DFT results

| Formula | Case | Functional | Remark | Result |
|---|---|---|---|---|
| polar orthorhombic (Pca21) HfO2 with N on 6.25% of the anion sites and compensating vacancies on 3.12% of the O sites | stress-free, Hf32O58N4 cell, uniform polarization reversal through the tetragonal structure | r²SCAN+rVV10 | not checked against measurements; the tetragonal structure is distorted | transition-state energy for polarization switching, relative to the initial polar state 34.0 meV per formula unit; total energy change on polarization reversal with the dopant configuration frozen 9.3 meV per formula unit; ½ΔP on switching, c-axis component 41.4 μC/cm2 |
| wurtzite GaN doped with 25% Sc on the cation sites, with the dopants aligned in continuous columns along the c axis | stress-free conditions, Ga$_{36}$Sc$_{12}$N$_{48}$ computational cell, 48 formula units reversing polarization by the lowest-barrier unconstrained path located | r²SCAN+rVV10 | not checked against measurements | transition-state energy for polarization switching, relative to the initial polar state 98.5 meV per formula unit |
| ZrO$_2$:Mn (Pca2₁, 6.25% cation-site substitution, 3.12% of O sites vacant for charge balance) | stress-free, single Zr$_{30}$Mn$_2$O$_{62}$ special quasirandom structure, lowest-barrier path found without constraints for polarization reversal in 32 formula units | DFT-LDA | not checked against measurements; its saddle is one of uniform reversal | transition-state energy for polarization switching, relative to the initial polar state 19.9 meV per formula unit |
| polar orthorhombic (Pca21) HfO$_2$ with Sc on 6.25% of the cation sites and Ta on 6.25% of the cation sites | unstressed, a single quasi-random Hf$_{28}$Sc$_2$Ta$_2$O$_{64}$ supercell, uniform P reversal in which polar and spacer layers trade places | r²SCAN | not checked against measurements | transition-state energy for polarization switching, relative to the initial polar state 56.7 meV per formula unit; total energy change on polarization reversal with the dopant configuration frozen 1.1 meV per formula unit; ½ΔP on switching, c-axis component 52.3 μC/cm2 |
| ZrO$_2$:Gd (Pca2₁, 6.25% cation-site substitution, 1.56% of O sites vacant for charge balance) | (001) film, equibiaxial strain +3%, one SQS realization (Zr$_{30}$Gd$_2$O$_{63}$), lowest unconstrained path found for polarization switching in 32 f.u. | DFT-LDA | not checked against measurements; the path passes a structure below both polar states | transition-state energy for polarization switching, relative to the initial polar state 8.6 meV per formula unit |
| polar orthorhombic (Pca21) Hf0.5Zr0.5O2 with In on 6.25% of the cation sites and Ta on 6.25% of the cation sites | stress-free, one quasi-random Hf14Zr14In2Ta2O64 cell, lowest unconstrained path found for polarization reversal in 32 formula units | DFT-LDA | not checked against measurements | transition-state energy for polarization switching, relative to the initial polar state 48.2 meV per formula unit |
| ZrO$_2$:In (Pca2₁, 12.5% cation-site substitution, 3.12% of O sites vacant for charge balance) | stress-free, single Zr$_{28}$In$_4$O$_{62}$ special quasirandom structure, lowest-barrier path found without constraints for polarization reversal in 32 formula units | r²SCAN | not checked against measurements | transition-state energy for polarization switching, relative to the initial polar state 26.5 meV per formula unit |
| polar o-phase of HfO$_2$ (Pca2₁) | (111) orientation, +1% biaxial strain, uniform P reversal, +P → tetragonal → -P | r²SCAN+rVV10 | not checked against measurements | transition-state energy for polarization switching, relative to the initial polar state 80.7 meV per formula unit; ½ΔP on switching, c-axis component 51.6 μC/cm2; OOP spontaneous polarization 29.7 μC/cm2 |
| polar orthorhombic (Pca21) HfO$_2$ with Si on 6.25% of the cation sites | (111) film, equibiaxial strain +1%, one SQS realization (Hf$_{30}$Si$_2$O$_{64}$), lowest unconstrained path found for polarization switching in 32 f.u. | HSE06 on r²SCAN+rVV10 geometries | not checked against measurements; the path passes a structure below both polar states; the saddle is unconfirmed | transition-state energy for polarization switching, relative to the initial polar state 12.5 meV per formula unit |
| wurtzite Al0.67Sc0.33N with Ge on 6.25% of the cation sites and compensating vacancies on 2.08% of the cation sites | stress-free, one quasi-random Al28Sc16Ge3N48 cell, lowest unconstrained path found for polarization reversal in 48 formula units | HSE06 on r²SCAN+rVV10 geometries | not checked against measurements | transition-state energy for polarization switching, relative to the initial polar state 62.3 meV per formula unit |
| ZrO$_2$ in the polar orthorhombic Pca2_1 structure with Al replacing 6.25% of the cations and O vacancies on 1.56% (compensating) and 3.12% (uncompensated) of the O sites | stress-free, single Zr$_{30}$Al$_2$O$_{61}$ special quasirandom structure, lowest-barrier path found without constraints for polarization reversal in 32 formula units | HSE06 on r²SCAN+rVV10 geometries | not checked against measurements; the saddle is unconfirmed; a path that begins at a vacancy wasn't tried | transition-state energy for polarization switching, relative to the initial polar state 92.9 meV per formula unit |
| HfO$_2$:Mg (Pca2₁, 3.12% cation-site substitution, 1.56% of O sites vacant for charge balance) | biaxially strained (+1%) (111) film, single Hf$_{31}$MgO$_{63}$ SQS, coherent polarization reversal through the tetragonal structure | r²SCAN | not checked against measurements; the tetragonal structure is distorted | transition-state energy for polarization switching, relative to the initial polar state 61.5 meV per formula unit; total energy change on polarization reversal with the dopant configuration frozen 8.3 meV per formula unit; ½ΔP on switching, c-axis component 45.9 μC/cm2 |